formula; system; method; remark; result
solid CH3NOSi (SMILES O=C=N[SiH3]); crystalline molecular solid, Pnma symmetry, primitive-cell Z = 4; PBE0-D4//rev-vdW-DF2; "the same calculation in rev-vdW-DF2 missed its lab check on differences between like compounds; melting and decomposition are ignored; a very soft mode may overstate the entropy and pressure"; "vapour pressure at -150 °C expressed as log₁₀(p/Pa) -3.3; vapour pressure at -100 °C expressed as log₁₀(p/Pa) 1.9; vapour pressure at -50 °C expressed as log₁₀(p/Pa) 4.7; vapour pressure at 25 °C expressed as log₁₀(p/Pa) 7.2; T_sub at a vapor pressure of 1 Torr 176 K"
solid In2(tmeda)(Me)6; hypothetical molecular crystal built by substitution into the Ga analogue's structure, P21/c, 2 f.u. per primitive cell; r2SCAN+rVV10//rev-vdW-DF2; "the same calculation in rev-vdW-DF2 missed its lab check on differences between like compounds; melting and decomposition are ignored; the real compound may be bridged, and far less volatile; a very soft mode may overstate the entropy and pressure"; "vapour pressure at 25 °C expressed as log₁₀(p/Pa) -2.3; vapour pressure at 75 °C expressed as log₁₀(p/Pa) 0.8; vapour pressure at 125 °C expressed as log₁₀(p/Pa) 3.1; T_sub at a vapor pressure of 1 Torr 376 K"